Relaxed structures from a DFT study of a Ga vacancy near the interface of Al2SiO5 on GaN(0001)

They can include metastable forms and reference structures, such as a clean host or a free molecule. Learned potentials proposed many of the starting structures, and made any amorphous part.

A periodic cell (Al30Ga74H4N75O76Si15, charge +4, net moment 1 μB), relaxed in r2SCAN:
274
Lattice="11.4785 0 0 -0.4415 11.47 0 0.5053 -0.5656 23.5528" pbc="T T T"
N 3.602 0.915 0.036
N 0.466 1.659 0.039
N 4.989 6.269 0.009
N 1.01 10.132 0.036
N 2.699 3.959 0.096
N 8.079 5.551 0.109
N 10.289 7.844 0.058
N 7.255 8.6 0.073
N 9.397 10.867 0.086
Ga 8.471 0.713 0.493
Ga 5.401 1.471 0.499
Ga 7.578 3.728 0.55
Ga 3.656 7.534 0.521
Ga 10.69 2.999 0.625
Ga 4.508 4.507 0.589
Ga 1.419 5.29 0.618
Ga 9.892 6.007 0.596
Ga 6.71 6.827 0.637
Ga 0.592 8.333 0.636
Ga 5.866 9.837 0.552
Ga 2.832 10.544 0.564
Ga 2.245 2.178 0.662
Ga 8.962 9.079 0.723
Ga -0.311 11.377 0.701
N 8.503 0.688 2.493
N 5.426 1.441 2.504
N 7.625 3.742 2.542
N 5.877 9.881 2.535
N 2.786 10.612 2.547
N 2.316 2.186 2.603
N 10.718 2.982 2.592
N 4.535 4.498 2.602
N 1.448 5.295 2.584
N 9.857 6.045 2.574
N 6.751 6.815 2.617
N 3.648 7.564 2.555
N 0.587 8.332 2.585
N -0.312 11.377 2.634
N 8.983 9.1 2.652
Ga 5.868 3.22 3.143
Ga 6.753 0.179 3.151
Ga 3.661 0.917 3.159
Ga 0.554 1.7 3.222
Ga 8.949 2.466 3.15
Ga 2.753 3.988 3.157
Ga 11.167 4.769 3.198
Ga 8.089 5.532 3.152
Ga 4.976 6.3 3.153
Ga 1.904 7.063 3.202
Ga 10.31 7.816 3.223
Ga 7.193 8.61 3.184
Ga 4.113 9.352 3.152
Ga 1.037 10.11 3.212
Ga 9.388 10.9 3.207
N 6.773 0.173 5.139
N 3.663 0.927 5.139
N 8.98 2.479 5.138
N 8.112 5.544 5.144
N 0.585 1.703 5.188
N 5.892 3.229 5.191
N 2.756 3.984 5.151
N 11.185 4.772 5.171
N 5 6.312 5.205
N 1.904 7.065 5.171
N 10.318 7.832 5.198
N 7.214 8.617 5.166
N 4.124 9.376 5.15
N 1.039 10.115 5.184
N 9.41 10.904 5.172
Ga 4.511 4.503 5.64
Ga 5.42 1.404 5.704
Ga 7.695 3.771 5.708
Ga 6.812 6.833 5.701
Ga 3.646 7.617 5.724
Ga 0.15 -0.085 5.785
Ga 8.532 0.706 5.761
Ga 2.353 2.193 5.785
Ga 10.751 2.988 5.769
Ga 1.464 5.287 5.778
Ga 9.876 6.046 5.785
Ga 0.605 8.344 5.82
Ga 8.988 9.116 5.775
Ga 5.883 9.867 5.788
Ga 2.793 10.628 5.807
N 8.541 0.738 7.727
N 5.42 1.447 7.713
N 10.771 3 7.744
N 4.535 4.511 7.726
N 6.8 6.842 7.748
N 3.683 7.591 7.742
N 0.163 -0.087 7.755
N 2.387 2.183 7.779
N 7.675 3.799 7.772
N 1.498 5.297 7.754
N 9.872 6.04 7.764
N 0.651 8.34 7.804
N 9.007 9.113 7.752
N 5.893 9.875 7.785
N 2.811 10.623 7.8
Ga 5.897 3.234 7.893
Ga 5.019 6.315 7.903
Ga 6.779 0.224 8.322
Ga 9.017 2.505 8.339
Ga 2.77 3.985 8.344
Ga 10.347 7.831 8.348
Ga 9.42 10.919 8.342
Ga 0.593 1.693 8.356
Ga 11.22 4.777 8.371
Ga 8.11 5.597 8.387
Ga 1.963 7.052 8.438
Ga 7.256 8.626 8.38
Ga 4.122 9.346 8.425
Ga 1.038 10.138 8.44
Ga 3.708 0.911 8.457
N 6.783 0.269 10.236
N 0.584 1.679 10.316
N 9.043 2.566 10.331
N 2.549 3.89 10.29
N 11.263 4.782 10.345
N 10.398 7.816 10.294
N 9.383 10.996 10.291
N 8.123 5.69 10.39
N 2.075 7.04 10.426
N 7.352 8.686 10.37
N 4.137 9.304 10.392
N 3.735 0.844 10.464
N 0.994 10.151 10.46
N 5.688 3.812 10.627
N 4.864 4.513 10.82
Ga 5.944 9.872 10.808
Ga 8.498 0.785 10.898
Ga 2.356 2.103 10.95
Ga 9.99 6.086 10.937
Ga 9.143 9.197 10.945
Ga 11.538 -0.045 11.022
Ga 10.862 3.004 10.981
Ga 8.027 3.943 11.025
Ga 0.647 8.321 10.972
Ga 1.532 5.311 11.076
Ga 2.764 10.53 11.133
Ga 7.162 7.087 11.342
Ga 3.659 7.684 11.348
Ga 5.403 0.821 11.425
O 5.399 6.942 11.801
H 9.558 9.14 12.405
O 5.67 10.691 12.468
O 2.138 1.874 12.749
O 9.799 5.462 12.734
O 11.002 0.333 12.84
O 8.268 1.198 12.75
O 7.465 3.963 12.758
O 0.82 8.14 12.772
O 5.413 1.951 12.852
O 11.119 3.08 12.894
O 1.199 5.441 12.942
O 3.127 10.239 12.914
O 3.696 4.004 13.099
O 3.423 7.287 13.225
O 7.8 7.12 13.261
Al 7.059 2.328 13.467
Al 0.552 1.653 13.565
Al 11.195 4.724 13.55
Al 8.198 5.406 13.59
Al 5.184 7.134 13.616
Al 9.395 0.176 13.742
Al 3.705 2.251 13.681
O 7.912 10.123 13.658
Si 6.238 10.163 13.907
Al 2.047 6.564 14.049
O 5.818 8.64 14.156
Si 0.351 8.753 14.194
O 5.394 5.613 14.439
Al 8.531 8.583 14.404
O 10.259 8.706 14.398
Si 2.706 10.695 14.414
Si 4.12 4.626 14.521
O 1.141 10.136 14.489
O 3.424 0.787 14.591
O 6.361 -0.315 15.082
O 7.229 2.431 15.122
O 0.973 7.502 15.13
O 0.743 1.688 15.226
O 8.439 4.892 15.173
O 9.608 0.689 15.319
O 4.14 3.16 15.297
O 11.074 5.187 15.263
O 2.881 5.447 15.279
O 3.452 10.198 15.847
Si 9.69 4.803 16.122
O 8.205 8.955 16.053
Si 6.744 2.418 16.618
Al 11.461 6.812 16.572
Al 5.146 11.021 16.637
Al 1.133 0.992 16.706
Al 9.478 1.173 16.921
O 5.413 1.44 16.855
Al 3.827 2.346 16.898
O 9.973 3.384 16.852
O 0.782 10.717 16.98
O 1.566 3.515 17.115
Al 2.633 4.971 17.148
O 9.739 6.143 17.074
O 6.524 3.857 17.245
O 11.058 8.326 17.305
O 2.781 1.023 17.356
Al 2.636 10.636 17.44
O 1.37 6.227 17.503
Si 8.072 9.569 17.529
O 7.845 1.594 17.551
O 6.486 10.094 17.627
O 6.643 6.725 17.746
Al 11.507 3.257 17.809
O 3.825 6.579 17.773
O 11.18 1.39 17.892
O 3.935 3.843 17.874
O 8.969 11.012 17.927
Si 0.351 9.501 17.993
O 1.965 9.064 18.22
O 4.214 10.766 18.207
Al 8.351 6.703 18.263
Al 2.371 7.35 18.512
Si 5.274 6.873 18.565
O 8.449 8.438 18.611
Al 5.534 4.07 18.665
Al 10.608 0.067 19.229
Al 5.49 10.052 19.196
O 11.179 4.145 19.252
O 8.683 5.301 19.324
O 4.981 8.301 19.304
O 11.188 10.188 19.268
Al 7.5 1.694 19.401
O 9.068 2.561 19.569
O 5.359 5.568 19.605
O 6.153 2.761 19.655
Si 9.633 4.117 19.779
O 7.188 -0.008 19.868
O 2.065 6.976 20.117
O 10.607 0.862 20.876
O 5.382 10.048 21.072
O 1.739 -0.373 21.294
O 1.364 2.567 21.296
O 2.326 4.716 21.318
O 9.389 7.326 21.273
O 7.573 1.827 21.387
O 10.03 3.819 21.384
O 6.382 7.479 21.356
O 2.961 9.073 21.364
O 8.072 9.851 21.354
Al 9.374 2.111 21.535
O 4.577 2.547 21.452
O 6.681 4.411 21.517
Al 5.695 5.852 21.524
O 0.229 5.995 21.463
Si 2.461 6.335 21.527
O 4.082 6.679 21.538
Al 4.633 8.447 21.51
O 0.256 8.633 21.454
Si 6.793 10.815 21.463
Si 6.198 2.872 21.553
Al 0.418 4.225 21.557
Al 0.785 0.972 21.717
Al 7.942 8.139 21.731
Al 3.017 3.18 21.792
Si 10.874 7.313 21.841
Si 1.535 9.593 21.802
H 4.07 0.359 22.567
H 8.551 4.992 22.64
H 9.903 10.219 22.619
N 7.197 -0.362 23.267
N 9.456 1.921 23.44
N 2.326 6.513 23.384
N 6.311 2.677 23.46
N 11.696 4.165 23.519
N 4.652 8.733 23.497

A periodic cell (Al30Ga74H4N75O76Si15, charge +4, net moment 1 μB), relaxed in r2SCAN:
274
Lattice="11.4785 0 0 -0.4415 11.47 0 0.5053 -0.5656 23.5528" pbc="T T T"
N 3.584 0.924 0.023
N 0.461 1.669 0.048
N 0.987 10.142 0.022
N 2.691 3.968 0.064
N 8.056 5.556 0.113
N 10.27 7.853 0.051
N 7.235 8.612 0.072
N 9.378 10.872 0.081
Ga 8.453 0.713 0.499
Ga 5.38 1.482 0.49
Ga 3.628 7.538 0.515
Ga 5.838 9.841 0.55
Ga 10.681 3.012 0.627
Ga 7.562 3.731 0.556
Ga 4.493 4.515 0.574
Ga 1.401 5.295 0.591
Ga 9.876 6.007 0.583
Ga 6.688 6.834 0.634
Ga 0.574 8.338 0.63
Ga 2.805 10.554 0.563
Ga 2.237 2.194 0.659
Ga 8.943 9.084 0.724
Ga -0.332 11.383 0.702
N 8.47 0.674 2.488
N 5.392 1.434 2.491
N 7.593 3.728 2.537
N 3.61 7.555 2.543
N 5.839 9.874 2.528
N 2.747 10.611 2.542
N 2.286 2.185 2.598
N 10.69 2.975 2.585
N 4.502 4.49 2.583
N 1.417 5.288 2.561
N 9.829 6.035 2.561
N 6.716 6.804 2.609
N 0.554 8.329 2.578
N 8.949 9.091 2.646
N -0.345 11.372 2.631
Ga 6.718 0.172 3.148
Ga 8.921 2.45 3.146
Ga 5.831 3.21 3.137
Ga 8.059 5.52 3.142
Ga 4.937 6.29 3.147
Ga 4.07 9.343 3.143
Ga 3.628 0.912 3.161
Ga 0.524 1.693 3.225
Ga 2.719 3.985 3.156
Ga 11.139 4.76 3.192
Ga 1.865 7.052 3.196
Ga 10.275 7.807 3.217
Ga 7.157 8.599 3.176
Ga 1 10.105 3.22
Ga 9.355 10.888 3.207
N 6.729 0.152 5.133
N 3.617 0.912 5.144
N 8.942 2.441 5.125
N 2.706 3.967 5.149
N 8.07 5.51 5.127
N 7.161 8.589 5.149
N 4.062 9.356 5.132
N 0.538 1.68 5.19
N 5.84 3.201 5.171
N 11.145 4.746 5.158
N 4.944 6.285 5.192
N 1.848 7.046 5.163
N 10.267 7.813 5.188
N 0.989 10.103 5.192
N 9.367 10.874 5.164
Ga 4.464 4.473 5.637
Ga 5.377 1.38 5.706
Ga 7.649 3.727 5.687
Ga 6.763 6.798 5.68
Ga 3.59 7.597 5.719
Ga 11.57 -0.103 5.802
Ga 8.495 0.67 5.769
Ga 2.3 2.176 5.794
Ga 10.703 2.967 5.774
Ga 1.414 5.27 5.79
Ga 9.836 6.021 5.766
Ga 0.55 8.328 5.822
Ga 8.93 9.092 5.771
Ga 5.821 9.839 5.762
Ga 2.746 10.61 5.815
N 8.505 0.667 7.731
N 5.376 1.407 7.727
N 10.708 2.974 7.741
N 7.628 3.713 7.72
N 4.478 4.468 7.731
N 9.828 6.004 7.733
N 6.746 6.773 7.708
N 3.617 7.557 7.726
N 8.914 9.071 7.747
N 5.805 9.828 7.734
N 11.556 -0.112 7.776
N 2.316 2.163 7.79
N 1.433 5.279 7.765
N 0.574 8.327 7.802
N 2.758 10.606 7.816
Ga 5.845 3.197 7.897
Ga 4.955 6.281 7.879
Ga 6.739 0.148 8.301
Ga 8.071 5.5 8.311
Ga 10.26 7.798 8.327
Ga 7.143 8.575 8.329
Ga 3.645 0.907 8.449
Ga 0.514 1.671 8.386
Ga 8.967 2.434 8.361
Ga 2.704 3.966 8.361
Ga 11.156 4.743 8.39
Ga 4.061 9.297 8.44
Ga 0.974 10.13 8.43
Ga 9.354 10.841 8.405
Ga 1.897 7.043 8.456
N 6.763 0.123 10.198
N 0.485 1.659 10.339
N 8.979 2.451 10.319
N 2.46 3.917 10.303
N 8.046 5.462 10.258
N 10.238 7.775 10.27
N 7.087 8.541 10.304
N 11.175 4.745 10.378
N 1.924 7.092 10.416
N 4.04 9.265 10.402
N 0.945 10.172 10.442
N 9.308 10.815 10.41
N 3.698 0.918 10.507
N 4.921 5.697 10.771
Ga 8.451 0.685 10.946
N 4.702 4.625 10.87
Ga 9.863 6.018 10.932
Ga 0.482 8.331 10.869
Ga 5.805 9.845 10.893
Ga 2.26 2.144 10.999
Ga 10.732 2.974 11.029
Ga 7.76 3.725 11.03
Ga 7.027 6.845 11.037
Ga 8.916 9.018 11.001
Ga 11.478 -0.073 11.059
Ga 1.44 5.359 11.077
Ga 2.741 10.598 11.059
Ga 5.468 1.043 11.235
Ga 3.189 8.019 11.705
O 6.309 2.535 11.838
H 8.818 8.397 12.41
O 5.739 10.773 12.537
O 0.936 8.224 12.637
O 1.812 1.969 12.736
O 6.784 6.291 12.698
O 8.41 1.091 12.819
O 8.065 3.972 12.8
O 9.848 5.865 12.815
O 3.173 9.839 12.774
O 11.018 0.262 12.913
O 10.913 3.147 12.999
O 1.196 5.381 12.957
O 3.559 6.951 13.1
Al 7.384 2.452 13.331
O 3.731 3.73 13.302
Al 11.106 4.839 13.547
Al 0.311 1.698 13.67
Al 8.258 5.561 13.669
O 8.03 10.078 13.784
Al 9.47 0.12 13.868
O 3.721 0.649 13.928
Si 6.34 10.153 13.932
Al 2.984 2.22 14.084
Al 2.22 6.376 14.051
Si 0.516 8.747 14.107
O 5.767 8.662 14.106
Al 6.128 6.979 14.23
Si 2.873 10.601 14.227
O 10.43 8.816 14.302
O 1.307 10.13 14.427
Si 4.202 4.444 14.669
O 7.929 7.117 14.656
O 5.447 5.441 14.782
Al 8.771 8.664 14.754
O 6.931 2.393 14.945
O 1.124 7.461 15.008
O 1.354 1.772 15.098
O 8.647 4.592 15.095
O 6.543 -0.363 15.165
O 10.002 0.988 15.285
O 11.169 5.237 15.309
O 2.917 5.311 15.343
O 3.953 3.013 15.53
O 3.549 10.335 15.743
Si 9.776 4.801 16.148
O 8.606 9.512 16.217
Si 6.753 2.448 16.51
Al 0.083 6.8 16.459
Al 5.253 11.029 16.66
Al 1.293 1.188 16.756
O 5.514 1.414 16.948
Al 9.626 1.375 16.946
O 0.835 10.843 16.887
O 10.119 3.422 16.963
O 9.757 6.179 17.045
O 6.477 3.878 17.149
O 11.157 8.357 17.114
Al 3.985 2.341 17.166
O 1.606 3.432 17.233
Al 2.679 4.929 17.182
Al 2.69 10.648 17.338
O 2.905 1.023 17.426
O 7.935 1.714 17.411
O 1.408 6.199 17.481
O 6.688 6.828 17.706
Si 8.188 9.774 17.712
O 6.566 10.138 17.718
O 3.87 6.606 17.761
Si 0.393 9.56 17.829
O 11.328 1.461 17.934
Al 11.581 3.313 18.006
O 3.969 3.877 18.04
O 9.416 -0.213 18.124
O 1.998 9.082 18.069
Al 8.402 6.776 18.237
O 4.245 10.717 18.152
Si 5.315 6.931 18.545
Al 2.395 7.374 18.464
O 8.535 8.505 18.642
Al 5.637 4.144 18.663
O 11.226 10.188 19.136
Al 5.486 10.077 19.218
Al 10.745 0.138 19.269
Al 7.561 1.713 19.345
O 8.698 5.337 19.285
O 4.994 8.334 19.302
O 11.224 4.208 19.43
O 9.128 2.594 19.506
O 6.233 2.803 19.605
O 5.46 5.64 19.582
Si 9.608 4.157 19.82
O 7.133 0.051 19.887
O 2.052 7.013 20.068
O 10.649 0.91 20.901
O 5.356 10.069 21.081
O 1.712 -0.362 21.267
O 1.388 2.577 21.267
O 2.313 4.739 21.273
O 9.369 7.327 21.273
O 2.935 9.082 21.35
O 8.045 9.869 21.331
O 7.613 1.884 21.361
O 4.602 2.603 21.387
O 9.953 3.852 21.424
O 6.359 7.514 21.37
O 0.215 8.669 21.438
Si 6.227 2.904 21.535
Al 0.41 4.252 21.494
O 6.689 4.448 21.501
Al 5.686 5.882 21.524
O 0.251 6.039 21.464
Si 2.427 6.362 21.488
O 4.059 6.688 21.498
Al 4.611 8.461 21.514
Si 6.769 10.836 21.466
Al 9.386 2.124 21.575
Al 0.816 1.002 21.746
Al 7.927 8.159 21.734
Al 3.033 3.214 21.758
Si 10.857 7.337 21.84
Si 1.51 9.606 21.79
H 4.05 0.36 22.554
H 8.521 4.99 22.645
H 9.89 10.226 22.614
N 7.18 -0.347 23.259
N 6.301 2.686 23.435
N 2.31 6.525 23.361
N 9.447 1.922 23.458
N 11.68 4.17 23.481
N 5.473 5.715 23.545
N 4.624 8.741 23.491

A periodic cell (Al30Ga74H4N75O76Si15, charge +3), relaxed in r2SCAN:
274
Lattice="11.4785 0 0 -0.4415 11.47 0 0.5053 -0.5656 23.5528" pbc="T T T"
N 3.594 0.919 0.03
N 4.978 6.277 0.004
N 0.995 10.135 0.033
N 0.473 1.661 0.054
N 2.702 3.962 0.088
N 8.077 5.551 0.099
N 10.281 7.845 0.057
N 7.242 8.608 0.061
N 9.387 10.87 0.078
Ga 8.462 0.716 0.489
Ga 5.389 1.483 0.495
Ga 7.578 3.728 0.549
Ga 3.641 7.534 0.529
Ga 10.693 3.001 0.633
Ga 4.51 4.51 0.582
Ga 1.415 5.29 0.61
Ga 9.889 6.003 0.59
Ga 6.704 6.829 0.627
Ga 0.582 8.335 0.639
Ga 5.849 9.836 0.552
Ga 2.817 10.549 0.569
Ga 2.247 2.186 0.67
Ga 8.949 9.081 0.716
Ga -0.324 11.378 0.707
N 8.485 0.682 2.485
N 5.409 1.438 2.494
N 7.614 3.733 2.535
N 3.628 7.561 2.548
N 5.856 9.879 2.531
N 2.764 10.614 2.547
N 2.303 2.185 2.604
N 10.707 2.976 2.592
N 4.521 4.493 2.585
N 1.435 5.292 2.571
N 9.846 6.038 2.565
N 6.737 6.809 2.603
N 0.571 8.334 2.582
N 8.963 9.098 2.642
N -0.331 11.376 2.635
Ga 5.851 3.216 3.139
Ga 8.075 5.525 3.145
Ga 4.957 6.293 3.147
Ga 6.735 0.178 3.15
Ga 3.647 0.916 3.169
Ga 0.543 1.696 3.233
Ga 8.938 2.456 3.152
Ga 2.741 3.987 3.16
Ga 11.158 4.763 3.196
Ga 1.885 7.058 3.202
Ga 10.291 7.814 3.215
Ga 7.172 8.604 3.178
Ga 4.089 9.348 3.151
Ga 1.017 10.111 3.223
Ga 9.368 10.896 3.208
N 6.751 0.167 5.135
N 3.642 0.923 5.145
N 8.964 2.454 5.134
N 2.732 3.976 5.139
N 8.09 5.524 5.13
N 4.089 9.368 5.139
N 0.564 1.692 5.193
N 5.865 3.213 5.163
N 11.172 4.757 5.156
N 4.968 6.298 5.174
N 1.875 7.06 5.161
N 10.29 7.83 5.181
N 7.18 8.604 5.154
N 1.009 10.117 5.191
N 9.385 10.892 5.166
Ga 4.486 4.488 5.647
Ga 5.399 1.398 5.713
Ga 7.666 3.741 5.69
Ga 6.776 6.811 5.682
Ga 3.62 7.603 5.723
Ga 11.592 -0.088 5.806
Ga 8.512 0.684 5.779
Ga 2.33 2.194 5.806
Ga 10.732 2.979 5.778
Ga 1.448 5.28 5.792
Ga 9.864 6.035 5.757
Ga 0.578 8.339 5.818
Ga 8.953 9.107 5.768
Ga 5.845 9.86 5.775
Ga 2.767 10.623 5.817
N 8.519 0.692 7.749
N 5.4 1.433 7.727
N 10.745 2.99 7.746
N 7.653 3.74 7.73
N 4.505 4.488 7.688
N 1.476 5.301 7.746
N 9.868 6.03 7.714
N 6.766 6.798 7.707
N 3.651 7.572 7.724
N 8.944 9.097 7.741
N 11.579 -0.09 7.779
N 2.356 2.181 7.784
N 0.605 8.344 7.79
N 5.837 9.866 7.755
N 2.78 10.617 7.808
Ga 5.861 3.226 7.912
Ga 4.977 6.287 7.917
Ga 6.749 0.194 8.339
Ga 8.999 2.462 8.346
Ga 8.111 5.538 8.284
Ga 10.294 7.825 8.315
Ga 7.176 8.598 8.324
Ga 0.57 1.691 8.391
Ga 2.736 3.99 8.431
Ga 11.209 4.772 8.377
Ga 4.083 9.315 8.432
Ga 0.994 10.142 8.427
Ga 9.378 10.868 8.408
Ga 3.67 0.918 8.461
Ga 1.926 7.056 8.456
N 8.144 5.57 10.23
N 6.765 0.206 10.254
N 0.561 1.667 10.35
N 9.03 2.479 10.321
N 2.69 3.983 10.311
N 11.23 4.792 10.341
N 10.278 7.833 10.252
N 7.137 8.559 10.296
N 1.951 7.109 10.416
N 4.075 9.284 10.391
N 0.94 10.174 10.431
N 9.316 10.854 10.41
N 3.701 0.882 10.478
N 5.042 5.773 10.577
N 4.933 4.677 10.742
Ga 2.356 2.26 10.933
Ga 9.956 6.086 10.892
Ga 0.52 8.34 10.885
Ga 5.853 9.836 10.874
Ga 8.475 0.721 10.97
Ga 10.851 3.015 10.976
Ga 8.056 3.89 11.012
Ga 1.574 5.302 11.049
Ga 6.991 6.848 11.008
Ga 8.95 9.046 11.006
Ga 2.715 10.593 11.047
Ga 11.495 -0.045 11.055
Ga 5.397 0.858 11.392
Ga 3.261 7.997 11.636
H 8.911 8.48 12.434
O 5.74 10.673 12.539
O 5.502 2.026 12.744
O 7.59 3.9 12.723
O 9.755 5.703 12.728
O 6.765 6.377 12.696
O 0.82 8.216 12.671
O 8.318 1.146 12.814
O 2.144 2.128 12.758
O 3.143 9.894 12.766
O 11.042 0.384 12.887
O 11.037 3.161 12.894
O 1.177 5.439 12.931
O 3.535 7.054 13.121
O 3.961 4.107 13.156
Al 7.122 2.341 13.443
Al 0.572 1.781 13.532
Al 11.111 4.829 13.524
Al 3.792 2.326 13.609
Al 8.171 5.52 13.62
O 8.024 10.123 13.815
Al 9.466 0.204 13.863
Al 2.181 6.441 14.027
Si 6.343 10.181 13.986
O 3.645 0.653 14.118
Si 0.467 8.768 14.138
O 5.801 8.7 14.249
Al 6.188 7.043 14.282
Si 2.842 10.594 14.255
O 10.4 8.872 14.41
O 1.267 10.152 14.407
Si 4.249 4.632 14.635
O 7.985 7.089 14.635
Al 8.738 8.685 14.785
O 8.732 4.494 14.915
O 5.514 5.57 14.914
O 1.073 7.485 15.045
O 7.071 2.41 15.106
O 6.451 -0.293 15.162
O 0.837 1.724 15.187
O 4.064 3.096 15.315
O 11.175 5.209 15.296
O 2.94 5.415 15.324
O 9.701 0.777 15.433
O 3.505 10.228 15.761
Si 9.753 4.725 16.078
O 8.484 9.384 16.296
Al 11.521 6.742 16.474
Al 1.06 0.85 16.597
Si 6.662 2.436 16.616
Al 5.605 -0.383 16.672
O 5.328 1.483 16.925
Al 3.657 2.399 16.948
O 10.094 3.348 16.9
O 0.723 10.593 16.858
Al 9.488 1.337 17.014
O 9.669 6.098 16.974
O 1.747 3.474 17.147
O 2.72 0.934 17.224
O 6.567 3.897 17.236
Al 2.729 5.014 17.157
O 11.074 8.194 17.32
Al 2.618 10.58 17.321
O 7.789 1.625 17.536
O 1.398 6.192 17.484
O 6.659 6.796 17.732
Al 11.668 3.224 17.822
O 3.843 6.591 17.781
Si 8.102 9.732 17.777
O 6.485 10.148 17.752
O 11.295 1.377 17.907
O 3.996 3.88 17.91
Si 0.334 9.43 17.941
O 9.351 -0.273 18.203
Al 8.385 6.729 18.232
O 1.963 9.037 18.156
O 4.155 10.741 18.173
Al 2.365 7.34 18.497
Si 5.293 6.906 18.569
Al 5.593 4.101 18.661
O 8.446 8.46 18.718
Al 5.402 10.079 19.229
O 11.203 10.169 19.203
Al 10.718 0.123 19.274
O 11.27 4.118 19.256
O 8.762 5.308 19.285
O 4.951 8.314 19.319
Al 7.534 1.708 19.397
O 9.139 2.544 19.491
O 5.412 5.602 19.599
O 6.214 2.812 19.667
Si 9.695 4.102 19.726
O 7.068 0.062 19.938
O 2.048 6.978 20.102
O 10.665 0.889 20.914
O 5.333 10.042 21.099
O 1.735 -0.377 21.284
O 1.407 2.564 21.292
O 10.055 3.817 21.346
O 2.322 4.724 21.309
O 9.375 7.322 21.284
O 8.032 9.865 21.333
O 7.641 1.91 21.375
O 4.608 2.595 21.431
O 6.359 7.499 21.365
O 0.229 8.644 21.45
O 2.934 9.047 21.367
Si 6.238 2.912 21.533
Al 0.436 4.228 21.533
O 6.706 4.455 21.531
Al 5.69 5.868 21.527
O 0.233 6.004 21.464
Si 2.441 6.346 21.519
O 4.066 6.67 21.523
Al 4.613 8.436 21.519
Si 6.746 10.814 21.474
Al 9.416 2.124 21.552
Al 0.827 0.985 21.747
Al 7.928 8.152 21.712
Al 3.043 3.199 21.786
Si 10.862 7.314 21.843
Si 1.517 9.588 21.803
H 4.06 0.358 22.561
H 8.54 4.99 22.631
H 9.902 10.226 22.612
N 7.18 -0.352 23.263
N 9.465 1.925 23.449
N 6.317 2.683 23.445
N 2.316 6.517 23.378
N 11.695 4.162 23.502
N 4.633 8.732 23.5
